At the MACE-MPA-0 (machine-learned potential) level, ordered W<sub>0.5</sub>Mo<sub>0.5</sub>Si<sub>2</sub> (space group C2/m) (under biaxial strain of +1.5% in the (001) plane) shows a strain-induced change in total energy of 10.50 meV/atom and an average in-plane stress (σ<sub>xx</sub> + σ<sub>yy</sub>)/2 (tensile > 0) of 8.128 GPa.
At the CHGNet 0.3.0 (machine-learned potential) level, Sr<sub>3</sub>CoIrO<sub>6</sub> (space group R-3c) (under biaxial strain of +3% in the (0001) plane) shows a strain-induced change in total energy of 10.90 meV/atom and an average in-plane stress (σ<sub>xx</sub> + σ<sub>yy</sub>)/2 (tensile > 0) of 3.982 GPa.
At the DFT (LDA) level, MoC (space group P3m1) (under biaxial strain of +3% in the (0001) plane) (remark: doubtful) shows a strain-induced change in total energy of 37.44 meV/atom.
At the PET-OMat-S (machine-learned potential) level, ordered Si<sub>0.5</sub>Ge<sub>0.25</sub>Sn<sub>0.25</sub> (space group Cm) ([010], [100] shear strain component = +1.8%) shows a strain-induced change in total energy of 0.828 meV/atom and a shearing stress (τ) of 0.598 GPa.